Computed values

* aqueous acid–base equilibrium [SnF2(OH)2(H2O)2] ⇌ H⁺ + [SnF2(OH)3(H2O)]⁻: ωB97M-V/SMD//B3LYP-D4 with no outer waters and a literature proton hydration energy (remark: this method missed its lab check; the method's mean absolute error on like measurements is 4.1 log units) ionisation constant pKa at 25 °C 1.2, ΔrG⦵(25 °C) 6.9 kJ mol⁻¹
* formation of neutral [NbO(OH)3(H2O)2] and H⁺ from the [NbO(OH)2(H2O)3]⁺ cation in water: PBE0-D3(BJ)/SMD//B3LYP-D4 with no outer waters and a literature proton hydration energy (remark: the same calculation in ωB97M-V/SMD missed its lab check; the method's mean absolute error on like measurements is 4.1 log units) ionisation constant pKa at 25 °C 0.9
* [Co(H2O)6]2+ = [Co(OH)(H2O)5]+ + H+ (aqueous): r2SCAN-D4/SMD//B3LYP-D4 with no outer waters and a literature proton hydration energy (remark: the same calculation in ωB97M-V/SMD missed its lab check; the method's mean absolute error on like measurements is 4.0 log units) ionisation constant pKa at 25 °C 8.4
* dissociation of [Cu(C3H4N2)(H2O)2]⁺ into [Cu(C3H4N2)(OH)], H2O and H⁺ in water, ligand, in any protonation state: imidazole: ωB97M-V/SMD//B3LYP-D4 with 12 explicit outer waters (remark: this method missed its lab check; the method's mean absolute error on like measurements is 1.6 log units; a structure keeps a stray imaginary mode) ionisation constant pKa at 25 °C 9.0, ΔrG⦵(25 °C) 51.6 kJ mol⁻¹
* dissociation equilibrium [Sb(OH)(H2O)4]²⁺ ⇄ H⁺ + [Sb(OH)2(H2O)2]⁺ + H2O in aqueous medium: ωB97M-V/SMD//B3LYP-D4 with 12 explicit outer waters (remark: this method missed its lab check; the method's mean absolute error on like measurements is 1.6 log units) ionisation constant pKa at 25 °C -3.5, ΔrG⦵(25 °C) -20.2 kJ mol⁻¹
* formation of neutral [Pd(NO3)(OH)(H2O)2] and H⁺ from the [Pd(NO3)(H2O)3]⁺ cation in water, ligand, in any protonation state: nitrate: PBE0-D3(BJ)/SMD//B3LYP-D4 with no outer waters and a literature proton hydration energy (remark: the same calculation in ωB97M-V/SMD missed its lab check; the method's mean absolute error on like measurements is 4.1 log units) ionisation constant pKa at 25 °C 2.0
* the aqueous equilibrium [Ga(C2H7O7P2)(H2O)4]²⁺ ⇌ [Ga(C2H6O7P2)(H2O)4]⁺ + H⁺, ligand, in any protonation state: 1-hydroxyethane-1,1-diphosphonate: ωB97M-V/C-PCM//B3LYP-D4 with no outer waters and a literature proton hydration energy (remark: the same calculation in ωB97M-V/SMD missed its lab check) ionisation constant pKa at 25 °C -11.0
* [FeF(H2O)5]2+ = [FeF(OH)(H2O)4]+ + H+ (aqueous): ωB97M-V/SMD//B3LYP-D4 with 12 explicit outer waters (remark: this method missed its lab check; the method's mean absolute error on like measurements is 1.6 log units) ionisation constant pKa at 25 °C 0.5, ΔrG⦵(25 °C) 3.1 kJ mol⁻¹
* the aqueous equilibrium [BF3(OH)]⁻ ⇌ [BOF3]²⁻ + H⁺: ωB97M-V/SMD//B3LYP-D4 with no outer waters and a literature proton hydration energy (remark: this method missed its lab check; the method's mean absolute error on like measurements is 4.1 log units) ionisation constant pKa at 25 °C 26.2, ΔrG⦵(25 °C) 149.5 kJ mol⁻¹
* aqueous-phase deprotonation step [Cu(C2O4)(H2O)4] → [Cu(C2O4)(OH)(H2O)2]⁻ + H2O + H⁺, ligand, in any protonation state: oxalate: ωB97M-V/C-PCM//B3LYP-D4 with no outer waters and a literature proton hydration energy (remark: the same calculation in ωB97M-V/SMD missed its lab check) ionisation constant pKa at 25 °C 7.9
* formation of [Co(C6H5O7)(OH)(H2O)2]²⁻(aq) and H⁺(aq) from [Co(C6H5O7)(H2O)3]⁻(aq), ligand, in any protonation state: citrate: ωB97M-V/SMD//B3LYP-D4 with no outer waters and a literature proton hydration energy (remark: this method missed its lab check; the method's mean absolute error on like measurements is 4.1 log units) ionisation constant pKa at 25 °C 13.2, ΔrG⦵(25 °C) 75.3 kJ mol⁻¹
* formation of neutral [Sc(OH)3(H2O)3] and H⁺ from the [Sc(OH)2(H2O)4]⁺ cation in water: PBE0-D3(BJ)/SMD//B3LYP-D4 with 12 explicit outer waters (remark: the same calculation in ωB97M-V/SMD missed its lab check; the method's mean absolute error on like measurements is 2.2 log units) ionisation constant pKa at 25 °C 6.9
* the aqueous equilibrium [Cu(C6H5N3)(H2O)2]⁺ ⇌ [Cu(C6H4N3)(H2O)] + H2O + H⁺, ligand, in any protonation state: benzotriazole: DLPNO-CCSD(T)/CBS//B3LYP-D4 plus ωB97M-V/SMD solvation with no outer waters and a literature proton hydration energy (remark: the same calculation in ωB97M-V/SMD missed its lab check; the method's mean absolute error on like measurements is 4.4 log units) ionisation constant pKa at 25 °C 3.3
* formation of [TaOF2(OH)3]²⁻(aq) and H⁺(aq) from [TaF2(OH)4]⁻(aq): r2SCAN-D4/SMD//B3LYP-D4 with 12 explicit outer waters (remark: the same calculation in ωB97M-V/SMD missed its lab check; the method's mean absolute error on like measurements is 2.6 log units) ionisation constant pKa at 25 °C 4.7
* H2O uptake by the [SiF4(OH)]⁻ anion in aqueous solution yielding the [SiF4(OH)2]²⁻ dianion and H⁺: DLPNO-CCSD(T)/CBS//B3LYP-D4 plus ωB97M-V/SMD solvation with no outer waters and a literature proton hydration energy (remark: the same calculation in ωB97M-V/SMD missed its lab check; the method's mean absolute error on like measurements is 4.4 log units) ionisation constant pKa at 25 °C 18.5
* aqueous acid–base equilibrium [Sc(OH)3(H2O)3] ⇌ H⁺ + [Sc(OH)4(H2O)2]⁻: LC-ωPBE-D3(BJ)/SMD//B3LYP-D4 with no outer waters and a literature proton hydration energy (remark: the same calculation in ωB97M-V/SMD missed its lab check; the method's mean absolute error on like measurements is 4.1 log units) ionisation constant pKa at 25 °C 15.5